Simulation summary

Within PBEsol, Zr2AuB2 (Cmmm) is found to have a density of states N(E) averaged over approximately E_F ± 0.4 eV of 0.478 states/eV per atom.

Si substituting for C in orthorhombic V3C (vanadium carbide) (Cmcm) (1 out of 6) was studied in HSE06, where its substitution energy E_sub equals 1.38 eV.

Within HSE06, Se substituting for S in triclinic K2MoO3S (P-1) (1 out of 4) is found to have a theoretical largest spacing between adjacent energy levels near the Fermi level of 3.939 eV and a theoretical HOMO-LUMO gap of 3.939 eV.

Within HSE06, Zn substituting for Ga (site 1 of 4) in orthorhombic In3Ga5P8 (indium gallium phosphide) (Fmm2) (1 out of 10) (remark: doubtful: it includes the strain energy of another functional's geometry) is found to have a substitution energy E_sub of 1.29 eV.

The (11-20) surface of Ba2SrZn2Ga2 (R-3m) (6.7 Å film) was studied in HSE06, where its workfunction equals 2.67 eV.

Within HSE06, the neutral Ag vacancy (site 2 of 2) in monoclinic CsRbAg2ZrTe4 (P2) (36-atom supercell) is found to have a theoretical largest spacing between adjacent energy levels near the Fermi level of 2.091 eV and a theoretical HOMO-LUMO gap of 0.000 eV.

tetragonal intermetallic Mn3Fe3Pt2Ni2 (P4mm) was studied in PBEsol+DMFT, where its largest lasting magnetic moment of any d shell in the paramagnetic regime equals 3.647 μB and its highest instantaneous on-site magnetic moment of the d electrons equals 3.788 μB.

A (010)-oriented surface of orthorhombic KTl2Br3 (potassium thallium bromide) (Immm) (thickness t = 16.4 Å) was studied in HSE06, where its theoretical energy band gap equals 3.90 eV.